r²SCAN gives BaAg3Si (space group P4/nmm, #129) an imaginary part of the interband dielectric function at 0.5 eV of 19, an imaginary part of the interband dielectric function at 0.75 eV of 15, an imaginary part of the interband dielectric function at 1 eV of 7.6, an imaginary part of the interband dielectric function at 1.25 eV of 14, an imaginary part of the interband dielectric function at 1.5 eV of 17 and an imaginary part of the interband dielectric function at 2 eV of 21.
r²SCAN gives Ni2ZnGe (space group Fm-3m) an imaginary part of the interband dielectric function at 3 eV of 7.7 and an imaginary part of the interband dielectric function at 5 eV of 7.1.